Relaxed structures from a DFT study of Al at the Σ9 (114)[1-10] symmetric tilt grain boundary in fcc Rh

They can include metastable forms and reference structures, such as a clean host or a free molecule. Learned potentials proposed many of the starting structures, and made any amorphous part.

A bicrystal and its third vector (AlRh215), relaxed in r2SCAN:
216
Lattice="10.7498 0 0 5.3749 11.4019 0.0011 0 0.0024 24.4951" pbc="T T T"
Rh 3.359 2.841 0.063
Rh 6.047 2.841 0.064
Rh 8.734 2.841 0.063
Rh 11.422 2.84 0.062
Rh 6.047 10.679 0.66
Rh 8.734 10.679 0.659
Rh 11.422 10.68 0.658
Rh 14.108 10.679 0.659
Rh 3.359 6.332 1.079
Rh 6.047 6.332 1.081
Rh 8.734 6.332 1.079
Rh 11.422 6.331 1.079
Rh 2.016 1.374 1.724
Rh 4.703 1.374 1.725
Rh 7.39 1.374 1.725
Rh 10.078 1.374 1.724
Rh 2.014 4.125 2.219
Rh 4.702 4.123 2.221
Rh 7.389 4.123 2.221
Rh 10.076 4.125 2.218
Rh 6.046 8.624 2.25
Rh 8.73 8.625 2.242
Rh 11.42 8.624 2.24
Rh 14.11 8.625 2.242
Rh 6.047 11.065 3.198
Rh 8.734 11.064 3.197
Rh 11.422 11.062 3.196
Rh 14.11 11.063 3.197
Rh 4.702 6.619 3.372
Rh 7.392 6.62 3.372
Rh 10.079 6.62 3.372
Rh 12.764 6.62 3.372
Rh 3.359 2.266 3.841
Rh 6.047 2.267 3.844
Rh 8.734 2.266 3.841
Rh 11.422 2.269 3.839
Rh 4.699 9.169 4.449
Rh 7.394 9.169 4.449
Rh 10.078 9.164 4.442
Rh 12.764 9.164 4.442
Rh 3.359 4.725 4.648
Rh 8.733 4.725 4.648
Rh 6.046 4.726 4.651
Rh 11.421 4.728 4.651
Rh 2.015 0.381 5.332
Rh 4.703 0.376 5.329
Rh 7.391 0.376 5.329
Rh 10.079 0.381 5.332
Rh 6.047 7.222 5.624
Rh 8.735 7.223 5.623
Rh 11.422 7.228 5.633
Rh 14.108 7.223 5.623
Rh 2.013 2.849 6.119
Rh 4.701 2.847 6.125
Rh 7.391 2.846 6.125
Rh 10.08 2.849 6.119
Rh 6.047 9.875 6.63
Rh 8.729 9.874 6.62
Rh 11.422 9.881 6.633
Rh 14.114 9.875 6.62
Rh 4.704 5.321 6.92
Rh 7.389 5.32 6.92
Rh 10.076 5.323 6.917
Rh 12.767 5.323 6.917
Rh 0.672 0.98 7.614
Rh 3.361 0.977 7.605
Rh 6.047 0.968 7.607
Rh 8.733 0.977 7.605
Rh 4.7 7.937 7.807
Rh 7.393 7.936 7.807
Rh 10.085 7.943 7.817
Rh 12.759 7.943 7.817
Rh 3.356 3.442 8.39
Rh 6.047 3.431 8.406
Rh 8.738 3.442 8.39
Rh 11.422 3.448 8.399
Rh 7.399 10.48 8.88
Rh 10.08 10.491 8.902
Rh 12.764 10.49 8.902
Rh 15.444 10.48 8.88
Rh 3.358 6.035 9.046
Rh 8.735 6.035 9.047
Rh 11.421 6.021 9.049
Rh 6.047 6.037 9.051
Rh 2.019 1.568 10.033
Rh 4.699 1.593 10.034
Rh 7.394 1.593 10.033
Rh 10.074 1.567 10.035
Rh 6.047 8.474 10.01
Rh 8.742 8.469 10.007
Rh 11.422 8.505 10.034
Rh 14.102 8.469 10.007
Rh 4.703 4.321 10.516
Rh 7.391 4.321 10.516
Rh 10.076 4.315 10.52
Rh 12.768 4.316 10.521
Al 11.422 10.827 11.146
Rh 8.732 10.732 11.184
Rh 14.112 10.732 11.184
Rh 6.047 10.769 11.169
Rh 3.357 6.409 11.579
Rh 6.047 6.416 11.587
Rh 8.736 6.409 11.579
Rh 11.421 6.425 11.591
Rh 3.363 2.859 12.188
Rh 6.046 2.855 12.187
Rh 8.73 2.859 12.188
Rh 11.421 2.862 12.187
Rh 4.705 8.543 12.32
Rh 7.388 8.543 12.32
Rh 10.075 8.551 12.316
Rh 12.767 8.55 12.316
Rh 2.015 0.726 12.898
Rh 4.699 0.707 12.871
Rh 7.393 0.707 12.87
Rh 10.077 0.726 12.898
Rh 4.702 5.076 13.327
Rh 7.392 5.075 13.327
Rh 10.079 5.078 13.33
Rh 12.764 5.078 13.33
Rh 6.046 10.034 13.966
Rh 8.732 10.037 13.965
Rh 11.421 10.031 13.958
Rh 14.11 10.037 13.965
Rh 2.018 2.785 14.486
Rh 4.707 2.787 14.491
Rh 7.387 2.787 14.49
Rh 10.075 2.785 14.486
Rh 6.048 7.284 14.464
Rh 8.734 7.279 14.49
Rh 11.422 7.293 14.465
Rh 14.111 7.279 14.493
Rh 2.016 0.346 15.437
Rh 4.708 0.348 15.429
Rh 7.385 0.349 15.429
Rh 10.077 0.346 15.437
Rh 3.358 4.786 15.621
Rh 6.047 4.79 15.626
Rh 8.735 4.786 15.621
Rh 11.422 4.786 15.62
Rh 4.703 9.14 16.085
Rh 7.393 9.14 16.085
Rh 10.078 9.139 16.088
Rh 12.767 9.139 16.088
Rh 3.36 2.239 16.686
Rh 6.047 2.238 16.688
Rh 8.733 2.239 16.686
Rh 11.421 2.241 16.688
Rh 4.703 6.678 16.897
Rh 7.389 6.678 16.898
Rh 10.077 6.68 16.901
Rh 12.764 6.68 16.902
Rh 6.046 11.029 17.566
Rh 8.734 11.027 17.566
Rh 11.421 11.028 17.568
Rh 14.107 11.027 17.565
Rh 2.016 4.181 17.873
Rh 4.702 4.18 17.873
Rh 7.392 4.18 17.873
Rh 10.078 4.18 17.873
Rh 6.047 8.558 18.371
Rh 8.733 8.556 18.37
Rh 11.421 8.556 18.371
Rh 14.109 8.556 18.371
Rh 2.016 1.528 18.869
Rh 4.702 1.528 18.87
Rh 7.39 1.528 18.87
Rh 10.076 1.528 18.869
Rh 3.36 6.084 19.172
Rh 6.047 6.085 19.17
Rh 8.734 6.084 19.172
Rh 11.422 6.084 19.172
Rh 7.391 10.433 19.839
Rh 10.079 10.432 19.84
Rh 12.765 10.432 19.839
Rh 15.452 10.433 19.838
Rh 3.359 3.467 20.055
Rh 6.046 3.468 20.054
Rh 8.734 3.467 20.055
Rh 11.421 3.468 20.054
Rh 4.702 7.974 20.652
Rh 7.389 7.974 20.652
Rh 10.076 7.972 20.652
Rh 12.764 7.972 20.652
Rh 0.671 0.923 21.123
Rh 3.359 0.922 21.122
Rh 6.046 0.921 21.123
Rh 8.733 0.922 21.122
Rh 4.702 5.365 21.302
Rh 7.391 5.365 21.302
Rh 10.077 5.364 21.303
Rh 12.765 5.364 21.303
Rh 2.015 2.926 22.256
Rh 4.702 2.927 22.256
Rh 7.39 2.927 22.256
Rh 10.077 2.926 22.257
Rh 6.046 9.829 22.272
Rh 8.733 9.83 22.271
Rh 11.421 9.83 22.276
Rh 14.108 9.831 22.271
Rh 3.359 7.081 22.77
Rh 6.047 7.08 22.772
Rh 8.734 7.081 22.77
Rh 11.422 7.081 22.769
Rh 2.015 0.63 23.415
Rh 4.702 0.633 23.416
Rh 7.391 0.633 23.416
Rh 10.079 0.63 23.415
Rh 4.703 4.984 23.84
Rh 7.39 4.984 23.84
Rh 10.078 4.983 23.839
Rh 12.766 4.983 23.839
Rh 4.702 8.548 24.434
Rh 7.391 8.548 24.434
Rh 10.078 8.546 24.434
Rh 12.765 8.546 24.434

A bicrystal and its third vector (AlRh53), relaxed in r2SCAN:
54
Lattice="2.6874 0 0 0 11.4019 -0.0081 0 -0.0175 24.4787" pbc="T T T"
Rh 0.672 2.85 0.063
Rh 0.672 10.685 0.662
Rh 0.672 6.337 1.089
Rh 2.016 1.38 1.722
Rh 2.016 4.134 2.219
Rh 0.672 8.631 2.251
Rh 0.672 11.073 3.199
Rh 2.016 6.629 3.381
Rh 0.672 2.269 3.842
Rh 2.016 9.174 4.447
Rh 0.672 4.731 4.649
Rh 2.016 0.379 5.343
Rh 0.672 7.232 5.64
Rh 2.016 2.849 6.116
Rh 0.672 9.862 6.616
Rh 2.016 5.329 6.916
Rh 0.672 0.984 7.625
Rh 2.016 7.951 7.844
Rh 0.672 3.46 8.382
Rh 2.016 10.498 8.898
Rh 0.672 6.014 9.047
Rh 2.016 1.575 10.038
Rh 0.672 8.501 10.055
Rh 2.016 4.297 10.527
Al 0.672 10.798 11.087
Rh 0.672 6.389 11.58
Rh 0.672 2.8 12.185
Rh 2.016 8.495 12.333
Rh 2.016 0.611 12.757
Rh 2.016 5.042 13.321
Rh 0.672 10 13.958
Rh 2.016 2.759 14.478
Rh 0.672 7.251 14.488
Rh 2.016 0.326 15.382
Rh 0.672 4.752 15.614
Rh 2.016 9.109 16.078
Rh 0.672 2.197 16.664
Rh 2.016 6.64 16.887
Rh 0.672 11.002 17.539
Rh 2.016 4.143 17.862
Rh 0.672 8.525 18.358
Rh 2.016 1.5 18.851
Rh 0.672 6.048 19.158
Rh 2.016 10.402 19.811
Rh 0.672 3.436 20.043
Rh 2.016 7.941 20.634
Rh 0.672 0.89 21.104
Rh 2.016 5.334 21.29
Rh 2.016 2.894 22.244
Rh 0.672 9.801 22.256
Rh 0.672 7.051 22.753
Rh 2.016 0.592 23.395
Rh 2.016 4.955 23.826
Rh 2.016 8.512 24.422
